First-principles data

[hybrid DFT (HSE06)] interstitial H atom in the vicinity of the a-HfO₂/a-SiO₂ interface, distance to interface 2 = 0.4 Å, in a-SiO₂, CN(O) = 1 at q = +1, CN(Si) = 1 at q = -1 (remark: one site in one model; shallow levels aren't counted; its depth differs with its charge): stable charge with the Fermi level at the VBM of amorphous HfO2 = 1 e, stable charge with the Fermi level at the CBM of amorphous HfO2 = -1 e
[TASK] an O vacancy near the interface of amorphous HfO2 on amorphous Al2O3, 5.1 Å into the amorphous Al2O3 from interface 2, at a site bonded to 3 Al (remark: one site in one model; shallow levels aren't counted; a lower structure may be missing): stable charge with the Fermi level at the VBM of amorphous HfO2 = 2 e, stable charge with the Fermi level at the CBM of amorphous HfO2 = 0.00 e